tetragonal P42/nmc ZrO2 co-doped with V on 3.12% of cation sites and N on 1.56% of anion sites, σ = 0, single SQS configuration, Zr31VO63N | HSE06 on r²SCAN+rVV10 geometries (remark: the same calculation in r2SCAN+rVV10 missed its lab check) | energy relative to the polar o-phase (Pca2_1): 21.4 meV per formula unit